Simulation summary

Task: estimate the r²SCAN result for Ag4Sc4Cd3InAl4 in Immm.
Answer: mean atomic volume 19.2 Å3/atom